DFT results

| Formula | Space group | Case | Theory | Remark | Isotropic ¹⁷⁷Hf hyperfine coupling a [MHz] | Axial ¹⁷⁷Hf hyperfine coupling b (A∥ = a + 2b) [MHz] |
|---|---|---|---|---|---|---|
| monoclinic HfO2 | P21/c | C on O's site next to F on O's site, charge 0, spin 1/2, on the O site with 4 Hf at a mean 2.20 Å and the O site with 3 Hf at a mean 2.08 Å, about C1 symmetry, nucleus: Hf with 5 O at 2.02 to 2.27 Å, 1 C at 2.19 Å and 1 F at 2.34 Å, 2.19 Å from the atom with the most spin | PBEsol on HSE06 geometries | this charge is never the stable one; the isotropic part lacks core polarization | 31.9 | 5.18 |